Compound & Space group & System & Functional & Result \\
\hline
Co$_{3}$Ru$_{3}$Ge$_{2}$Si$_{4}$ & #38 & neutral Co-on-Ge antisite, simulation box of 36 atoms & DFT (PBEsol) & density of states within about 0.4 eV of the Fermi energy 0.562 states/eV per atom; spin polarization near the Fermi level -0.79 %; net spin magnetisation per cell 2.814 μB; highest spin magnetic moment among all atomic sites 0.665 μB \\
scandium gallium oxide (Sc$_{3}$GaO) & #63 & (110) surface plane, 12.7 Å thick film & HISS & WF 3.10 eV \\
SrCaNCl & R3m & - & HISS & electron band mass 0.54 m_e \\
Hf$_{2}$N$_{2}$O & #12 & (100) surface plane, 4.4 Å thick film & DFT (PBEsol) & ionization potential (IP) 4.84 eV \\